Within r²SCAN, LiScMg6Ti2C (No. 156) (remark: the magnetic order is undecided) is found to have a magnetic moment per atom of 0.02 μB per atom.

Within r2SCAN+rVV10, the Rb-Pd compound Rb4Pd (No. 176) is found to have a cell volume per atom of 65.2 Å3/atom.

the Zr-In compound ZrIn2 (No. 141) was studied in r2SCAN+rVV10, where its B0 equals 95 GPa.

GeTeSe (I212121) was studied in r2SCAN+rVV10, where its modulus of elasticity in shear equals 12 GPa and its elastic modulus equals 31 GPa.

lithium aluminum diselenide (No. 122) was studied in r2SCAN+rVV10, where its magnetic moment per atom equals 0.00 μB per atom.

Within HSE, lithium iron rhodium oxide (Li2FeRhO4) (No. 10) (wavelength: 193) is found to have a HSE06 refractive index at 193 nm of 2.83 and a birefringence at 193 nm from the HSE06 band structure of 0.466.

the Cs-Sn-Bi compound CsSnBi (No. 20) was studied in Boltzmann equation in r2SCAN, where its coherence fraction κC/(κP + κC) at 300 K from r2SCAN BTE calculations equals 12.00 %, its highest-to-lowest directional ratio of lattice thermal conductivity κl at 300 K obtained by solving the BTE with r2SCAN force constants equals 1.08, its lattice thermal conductivity along the least conductive direction at 300 K (BTE, r2SCAN) equals 0.25 W/mK, its r2SCAN Boltzmann-equation mean phonon linewidth relative to frequency at 300 K equals 3.70 % and its lattice thermal conductivity (κxx + κyy + κzz)/3 at 300 K in r2SCAN equals 0.26 W/mK.

NaNbO3 (R3c) was studied in DD-r2SCANH with spin-orbit coupling, where its calculated energy gap equals 4.97 eV. In experiments on NaNbO3 (orthorhombic perovskite, Pbcm), the band gap is 3.45 eV.